Calculated properties

Q: What does PBEsol give for ordered Mg₀.₄Hg₀.₆Te (I4̄m2, No. 119) ((001) plane strained biaxially by +0.8%)?
A: The calculated band-gap energy is 0.3 eV.

Q: What does optPBE-vdW give for BiLiK₂ (Cmcm, No. 63)?
A: The ΔH_f is -0.5 eV per atom.